* zinc-blende Si0.5Ge0.5, fluorine-phosphorus pair (F_i–P_Si), an ordered alloy, charge 0, Cs symmetry, local vibrational mode: the 2nd highest of 7, mostly of atoms other than the defect's F and P: r²SCAN fractional contribution to the mode kinetic energy from a Si neighbour 1.83 Å away from the F of the defect 0.31, fraction of the mode's kinetic energy on a nearby Si atom 0.07, fractional contribution to the mode kinetic energy from a Ge neighbour 2.46 Å away from the P of the defect 0.06, normalised kinetic energy distribution (KED) weight of the Ge atom contributing more to the mode out of 2 nearby 0.03, fraction of the mode's kinetic energy on a nearby Ge atom (smaller contribution of 2 such atoms) 0.02
* 2H-tungsten(IV) selenide, hydrogen-vacancy pair (H_i–V_Se), 2H polytype, at the measured lattice, charge 0, Cs symmetry, local vibrational mode: the 2nd highest of 3, an asymmetric W-H-W stretch: r²SCAN proportion of the vibrational mode's kinetic energy localised on the hydrogen of the defect 0.99, angle of the mode eigenvector to the crystallographic c axis at the defect's hydrogen atom 84 degrees
* gallium monoarsenide (GaAs), vacancy-boron pair (V_As–B_Ga), charge +3, C3v symmetry, local vibrational mode: the highest of 2, 2-fold degenerate: r²SCAN proportion of the vibrational mode's kinetic energy localised on the boron of the defect 0.93, fraction of the mode's kinetic energy on an As atom 2.06 Å from the defect's B (largest fraction among 3 such atoms) 0.02, fractional contribution to the mode's kinetic energy from the 2nd largest contributor of 3 arsenic atoms 2.06 Å from the defect's boron 0.02, KE(As)/KE(mode) for As at 2.06 Å from defect B (3rd highest ratio of 3 such atoms) 0.02
* hexagonal germanium(IV) oxide, hydrogen-vacancy pair (H_i–V_O), charge -1, C2 symmetry, local vibrational mode: the highest of 4, mainly a stretch of O-H: r²SCAN (remark: the structure may be metastable in r2SCAN) proportion of the vibrational mode's kinetic energy localised on the hydrogen of the defect 0.94, squared amplitude of the normalised mass-weighted eigenvector on one O atom at a distance of 0.97 Å from the defect H 0.06, angle of the mode eigenvector to the crystallographic c axis at the defect's hydrogen atom 90 degrees
* indium monophosphide (InP), hydrogen-boron pair (H_i–B_In), charge -1, C3v symmetry, local vibrational mode: the 7th highest of 7 found about its light atoms, 2-fold degenerate, in a phonon gap: r²SCAN (remark: the defect has a further local mode, which wasn't calculated) fraction of the mode's kinetic energy on a P atom 2.07 Å from the defect's B atom (largest fraction among 3 such atoms) 0.21, 2nd largest fractional contribution to the mode kinetic energy among the 3 P neighbours 2.07 Å away from the B of the defect 0.21, fraction of the mode's kinetic energy on a P atom 2.07 Å from the defect's B atom (3rd largest fraction among 3 such atoms) 0.20, proportion of the vibrational mode's kinetic energy localised on the boron of the defect 0.12
* 2H-MoS2 (P63/mmc), C on S's site next to C on S's site, 2H polytype, at the measured lattice, charge 0, D3h symmetry, local vibrational mode: the 5th highest of 5, mostly of atoms other than the defect's C and C, in a phonon gap: r²SCAN fraction of the mode's kinetic energy on a Mo atom 2.02 Å from the defect's C atom (largest fraction among 3 such atoms) 0.23, 2nd largest fractional contribution to the mode kinetic energy among the 3 Mo neighbours 2.02 Å away from the C of the defect 0.22, fraction of the mode's kinetic energy on a Mo atom 2.02 Å from the defect's C atom (3rd largest fraction among 3 such atoms) 0.22, mode kinetic energy fraction on one of the two defect C atoms 0.02, fraction of the mode's kinetic energy on the other of the two defect C atoms 0.02
* zinc-blende AlAs (F-43m), O on As's site, charge -1, Cs symmetry, local vibrational mode: the 3rd highest of 8, mostly of atoms other than the defect's O, in a phonon gap: r²SCAN fraction of the mode's kinetic energy on an Al atom 1.85 Å from the defect's O (larger fraction of 2 such atoms) 0.18, fraction of the mode's kinetic energy on an Al atom 1.85 Å from the defect's O (smaller fraction of 2 such atoms) 0.18, proportion of the vibrational mode's kinetic energy localised on the oxygen of the defect 0.10, squared amplitude of the normalised mass-weighted eigenvector on one Al atom at a distance of 1.98 Å from the defect O 0.08, normalised kinetic energy distribution (KED) weight of the As atom contributing more to the mode out of 2 nearby 0.03, fraction of the mode's kinetic energy on a nearby As atom (smaller contribution of 2 such atoms) 0.03
* cubic yttrium sesquioxide, oxygen-silicon pair (O_i–Si_Y), charge -1, C1 symmetry, local vibrational mode: the 3rd highest of 5 found about its light atoms, mainly a stretch of O-Si: r²SCAN fraction of the mode's kinetic energy on an O atom 1.65 Å from the defect's Si (larger fraction of 2 such atoms) 0.44, proportion of the vibrational mode's kinetic energy localised on the silicon of the defect 0.40, fraction of the mode's kinetic energy on an O atom 1.65 Å from the defect's Si (smaller fraction of 2 such atoms) 0.12, angular deviation from ⟨110⟩ of the motion of the silicon atom in the defect 14 degrees
* zinc monoxide (ZnO), lithium-lithium pair (Li_i–Li_Zn), charge 0, Cs symmetry, local vibrational mode: the 7th highest of 8, in a phonon gap: r²SCAN (remark: the structure may be metastable in r2SCAN) squared amplitude of the normalised mass-weighted eigenvector on one O atom at a distance of 1.81 Å from the defect Li 0.31, fractional contribution to the mode kinetic energy from a Zn neighbour 2.67 Å away from the Li of the defect 0.11, fractional contribution to the mode kinetic energy from a Zn neighbour 2.66 Å away from the Li of the defect 0.10, fraction of the mode's kinetic energy on the defect Li atom that is closer to its nearest O 0.10, squared amplitude of the normalised mass-weighted eigenvector on one O atom at a distance of 1.82 Å from the defect Li 0.06, fractional contribution to the mode kinetic energy from a Zn neighbour 2.48 Å away from the Li of the defect 0.04
* CuAu-I ordered InGaAs2 (P-4m2), Be on Ga's site next to Si on In's site, In and Ga in alternate (001) planes (the real alloy is mostly random), charge 0, C1 symmetry, local vibrational mode: the 3rd highest of 6, shared by the defect's Be and Si: r²SCAN proportion of the vibrational mode's kinetic energy localised on the beryllium of the defect 0.74, proportion of the vibrational mode's kinetic energy localised on the silicon of the defect 0.18, squared amplitude of the normalised mass-weighted eigenvector on one As atom at a distance of 2.36 Å from the defect Be 0.02, angle of the mode eigenvector to the crystallographic c axis at the defect's beryllium atom 45 degrees
* zinc telluride (ZnTe), phosphorus-aluminum pair (P_Te–Al_Zn), charge 0, C3v symmetry, local vibrational mode: the highest of 6 found about its light atoms, shared by the defect's Al and P: r²SCAN (remark: the defect has a further local mode, which wasn't calculated; further local modes may be missing) proportion of the vibrational mode's kinetic energy localised on the aluminum of the defect 0.52, proportion of the vibrational mode's kinetic energy localised on the phosphorus of the defect 0.47, angular deviation from ⟨111⟩ of the motion of the aluminum atom in the defect 0 degrees
* bixbyite diindium trioxide, interstitial fluorine atom (F_i), charge -1, C3 symmetry, local vibrational mode: the highest of 2, mostly of atoms other than the defect's F, 2-fold degenerate: r²SCAN (remark: may lie within the host's longitudinal optical band) fraction of the mode's kinetic energy on an O atom 2.45 Å from the defect's F (largest fraction among 3 such atoms) 0.18, fractional contribution to the mode's kinetic energy from the 2nd largest contributor of 3 oxygen atoms 2.45 Å from the defect's fluorine 0.18, KE(O)/KE(mode) for O at 2.45 Å from defect F (3rd highest ratio of 3 such atoms) 0.17, modal KE fraction (nearby O, maximum of 3 values) 0.07, normalized kinetic energy distribution (KED) weight of the O atom contributing 2nd most to the mode out of 3 nearby 0.07, fraction of the mode's kinetic energy on a nearby O atom (3rd largest contribution among 3 such atoms) 0.07